Calculated properties

| Formula | Symmetry | Theory | Electron effective mass [electron masses] |
|---|---|---|---|
| PuGeF₆ | No. 225 | r²SCAN | 18.00 |
| Zr2PdPtSn2 | Pm | r²SCAN | 0.75 |
| Na3Li3In2F12 | Ia-3d | r²SCAN | 0.67 |
| Tl2TeOF4 | Cmcm | r2SCAN+rVV10 | 0.57 |
| KGaZrCl₆ | No. 102 | r2SCAN+rVV10 | 8.20 |
| LaAgCu₂F₈ | No. 82 | r²SCAN | 8.40 |
| C₈H₆BrNS | No. 19 | r2SCAN+rVV10 | 12.00 |
| C₁₀H₂₀Cl₂N₂O₂Si₂ | No. 14 | r2SCAN+rVV10 | 15.00 |
| Ra₂La₂NiW₂O₁₂ | No. 166 | r2SCAN+U | 2.60 |
| Na₃Ce₂InS₆ | No. 12 | r²SCAN | 0.76 |
| GdYV₂O₈ | No. 119 | r²SCAN | 1.20 |
| Tl3AtF2 | P21/m | r2SCAN+rVV10 | 0.50 |
| Na₃Ca₂UO₆ | No. 12 | r2SCAN+U | 10.00 |
| beta-barium tetraborate | - | r²SCAN | 1.90 |
| NaTl₂YF₆ | No. 12 | r²SCAN | 0.50 |
| SrCaPb₂Br₈ | No. 10 | r2SCAN+rVV10 | 0.64 |
| AgAl₅Se₈ | No. 5 | r²SCAN | 0.26 |
| strontium orthoborate (Sr₃(BO₃)₂) | No. 12 | r²SCAN | 0.60 |
| Li₃Pm₂TbSe₆ | No. 12 | r²SCAN | 0.44 |
| PbC12N4H10Br2 | P-1 | r2SCAN+rVV10 | 2.90 |
| Sr₃AgSbO₆ | No. 167 | r²SCAN | 0.39 |
| Rb₃Mg₂USe₆ | No. 12 | r2SCAN+rVV10 | 8.00 |
| BiFeVO₅ | No. 2 | r2SCAN+U | 4.60 |
| La4CrOS6 | Cm | r²SCAN | 3.50 |